Within RPBE//rev-vdW-DF2, hydrogen atom transfer from adsorbed cyclo[CH<sub>2</sub>CH<sub>2</sub>CHCHCH] to the Al/Ru-terminated RuAl(110) surface to leave adsorbed cyclopentadiene (remark: not checked against measurements) is found to have a reaction energy (each species adsorbed separately) of -0.35 eV.
Within RPBE//r²SCAN+rVV10, the reaction O-SiH2(NEt2)* + OH → O-SiH2(OH)* + NEt2 (ligand's substitution by a radical; following O-H* + SiH2(NEt2)2 → O-SiH2(NEt2)* + HNEt2; the grafted Si is bonded to one O of the surface) on α-cristobalite SiO2(101) with 4.9 single silanols per nm² (1.63 nm² cell) (remark: not checked against measurements) is found to have a reaction energy (from the separated reactants to the separated products) of -1.90 eV, a reaction energy (from the separated reactants to the separated products, at the best site found) of -2.08 eV, a reaction energy (from the separated reactants to the adsorbed products, before desorption) of -1.90 eV and a desorption energy of the gaseous product of 0.00 eV.
Within optB88-vdW//rev-vdW-DF2, the reaction CFO* → CF* + O* on Rh(100) (remark: not checked against measurements) is found to have a reaction energy (each species adsorbed separately) of -0.03 eV.
the reaction Al(dmap)Cl2* → AlCl2* + dmap* on Al-terminated Ni2Al3(10-11) (dmap: 1-dimethylamino-2-propoxide) was studied in optB88-vdW//rev-vdW-DF2 (remark: this method puts whole depositions too far uphill), where its reaction energy (each species adsorbed separately) equals 0.08 eV.
Within r²SCAN+rVV10//rev-vdW-DF2, the surface step Al(acac)Cl2* → AlCl2* + acac* on NiAl(100), Al-terminated slab (acac: acetylacetonate) (remark: this method puts whole depositions too far uphill; an adsorbate has partly split) is found to have a reaction energy (each species adsorbed separately) of 0.70 eV.
Within r²SCAN+rVV10//rev-vdW-DF2, the reaction HCOOH* → HCO* + OH* on Ru(0001) precovered with 1.3 hfac per nm² (1.59 nm² cell, hfac: hexafluoroacetylacetonate) (remark: not checked against measurements; an adsorbed state may be short-lived) is found to have a reaction energy (each species adsorbed separately) of -0.44 eV.
NH<sub>3</sub>* + Br* → NH<sub>2</sub>* + HBr* on Si/Ti-terminated C54-type TiSi<sub>2</sub>(131) (a < b < c setting) was studied in rev-vdW-DF2 (remark: not checked against measurements), where its reaction energy (each species adsorbed separately) equals 1.76 eV.
Within RPBE//rev-vdW-DF2, the bimolecular surface step Ni(tmeda)Cl<sub>2</sub>* + Al* → Ni(tmeda)Cl* + AlCl* on Ni(111) (tmeda: tetramethylethylenediamine) (remark: this method puts whole depositions too far uphill) is found to have a reaction energy (each species adsorbed separately) of -1.97 eV.
The etch step (*Ge)2GeH2 → the surface without it + GeH2(g) (GeH2 leaving; once the site has reacted with 1 H2) on Si0.5Ge0.5(100)-(2×1), with one H on each dimer atom (1.22 nm² cell) was studied in HSE06-D3(BJ)//r²SCAN+rVV10 (remark: r2SCAN+rVV10 missed its lab check on desorption; one random arrangement of the alloy), where its reaction energy (to the separated products) equals 4.17 eV.
Within r²SCAN+rVV10//rev-vdW-DF2, the Pt(CH<sub>2</sub>)(CH<sub>3</sub>)(CO)<sub>2</sub>* fragmentation step giving Pt(CH<sub>3</sub>)(CO)<sub>2</sub>* + CH<sub>2</sub>* on an Pt(111) slab (remark: this method puts whole depositions too far uphill; a bond is so stretched that an adsorbate may be little more than its pieces; a ligand is bound by another atom than usual) is found to have a reaction energy (each species adsorbed separately) of 0.12 eV.
the reaction Si3H8* → SiH3SiH2* + SiH3* on Ni-terminated δ-Ni2Si(100) (axes b < a < c) precovered with 13.4 Si per nm² (1.05 nm² cell) was studied in RPBE//rev-vdW-DF2 (remark: not checked against measurements; the surface itself rearranges), where its reaction energy (each species adsorbed separately) equals -1.51 eV.
the reaction SiBrI* → SiBr* + I* on Si-terminated Mo5Si3(110) was studied in r²SCAN+rVV10//rev-vdW-DF2 (remark: not checked against measurements), where its reaction energy (each species adsorbed separately) equals -0.68 eV.